Crystal & Case & Method & Remark & Minimum segregation energy over all sites, relative to the most stable bulk W site (negative if bound) [eV] \\
\hline
P at the Σ3 (111)[1-10] symmetric tilt grain boundary in bcc W & 1.44 solute atoms per nm² & DFT-r2SCAN & this method missed its lab check & -2.90 \\